Crystal	Case	Theory	Remark	Result
H-Ge(111) surface with each top Ge atom singly terminated	etch step (*Ge)GeF3 + HF(g) → *GeH + GeF4(g) (HF breaking the last Ge-Ge back bond), cell area 1.25 nm²	r2SCAN+rVV10	-	Ge-F distance at the transition state (a bond that the reaction forms) 1.93 Å; Ge-H distance at the transition state (a bond that the reaction forms) 1.78 Å; F-H distance at the transition state (a bond that the reaction breaks) 1.36 Å; Ge-Ge distance at the transition state (a bond that the reaction breaks) 2.73 Å; lower bound on the transition state's imaginary frequency 903 cm-1
gaseous AlCl3(OH2)	name: aquatrichloroaluminium	binary-encounter-Bethe (BEB) theory on G0W0 levels//ωB97X-D3(BJ)	not checked against measurements	total electron-impact ionization cross section at 12 eV 0.0953 Å²; total electron-impact ionization cross section at 15 eV 2.14 Å²; total electron-impact ionization cross section at 20 eV 5.82 Å²; total electron-impact ionization cross section at 30 eV 10.7 Å²; total electron-impact ionization cross section at 50 eV 14.6 Å²; total electron-impact ionization cross section at 70 eV 15.2 Å²
glassy SrTiO$_{3}$	reaction Sr-O + HF → Sr-F + H-O of one molecule with one Sr-O bond, 3-bond average, typical sites	r2SCAN+rVV10	this method missed its lab check on reaction energies; a learned potential made the glass; the search is unsure in glasses with a metal; at some sites the attacked bond doesn't fully break	reaction energy (from the free gas and the empty glass, negative if favourable) -1.01 eV
H-Si(110) surface with each top Si atom singly terminated	etch step H2O2(g) → H2O (near the surface, with no covalent bond to it) + O (on the site's own Si and its neighbour Si), with the surface's Si-Si (the named bond) parted (the first reaction of H2O2 near the Si-Si chain bond of (*Si)(*SiH)2Si(OH)), cell area 1.25 nm²	transition-state theory on r2SCAN+rVV10	this method missed its lab check on barriers; a structure isn't fully relaxed; another bond may react more easily	log10 of the rate of crossing the barrier in s⁻¹ (from the gas at 1 Torr, per free site, 25 °C) -3.4; log10 of the rate of crossing the barrier in s⁻¹ (from the gas at 1 Torr, per free site, 250 °C) -0.9; log10 of the rate of crossing the barrier in s⁻¹ (from the gas at 1 Torr, per free site, 600 °C) 0.7; log10 of the rate constant of crossing the barrier in s⁻¹ (from the adsorbed state, 25 °C) 0.7; log10 of the rate constant of crossing the barrier in s⁻¹ (from the adsorbed state, 250 °C) 5.8; log10 of the rate constant of crossing the barrier in s⁻¹ (from the adsorbed state, 600 °C) 8.5